Calculated properties

Au4Mg2PdZn (No. 123), gallium at the gold position (Ga_Au), 1 in every 16 substituted
functional: DFT-PBEsol
substitution energy: 0.1 eV

SrLaGe4 (I-4m2), (100) surface, 6.7 Å film
functional: DFT-PBEsol
work function Φ: 3.5 eV

Fe2O6SrZr (No. 31)
functional: DFT-PBEsol
remark: not the ground state
a-axis lattice constant: 7.460 Å
unit cell dimension b: 5.486 Å
unit cell dimension c: 5.205 Å
volumetric mass density: 6.026 g/cm³
average nearest-neighbor distance: 1.996 Å
shortest interatomic distance: 1.901 Å

NbO2(001) slab (No. 14), d_slab = 10.1 Å
functional: DFT-PBEsol
electron affinity: 4.3 eV

Cu2SeTe (No. 122)
functional: DFT-PBEsol
formation energy: 0.0 eV atom⁻¹

CMn6N2 (No. 162)
functional: DFT (r2SCAN)
calculated energy gap: 0.0 eV

F6MgRb2Zn (No. 123), aluminum at the zinc position (Al_Zn), 1 in every 4 substituted
functional: hybrid DFT (HSE06)
calculated widest band gap in the vicinity of the Fermi level: 7.434 eV
calculated energy gap between occupied and unoccupied states: 0.000 eV

Pt2Se2Y7(010) slab (No. 44), d_slab = 7.5 Å
functional: optB88-vdW
remark: doubtful: it includes the strain energy of another functional's geometry
surface energy γ: 1.6 J/m2

SrCaMgPBi (Cmc21)
functional: SevenNet-l3i5 (machine-learned potential)
elastic-constant Debye temperature TD: 208.4 K

Al4MoNbPt2 (No. 25), neutral niobium-on-molybdenum antisite (Nb_Mo), 32-atom supercell, referenced to the pure elements
functional: r2SCAN+SOC
remark: doubtful: it includes the strain energy of another functional's geometry
formation energy: -0.6 eV

CuPt7Zn (No. 149)
functional: DFT (LDA)
remark: doubtful: it includes the strain energy of another functional's geometry
ΔH_mix relative to Pt7Cu2 (P-31m) and Pt7Zn2 (P-31m): -13.65 meV atom⁻¹

Ca2FN(001) slab (No. 227), d_slab = 9.9 Å
functional: DFT (r2SCAN)
calculated energy gap: 1.6 eV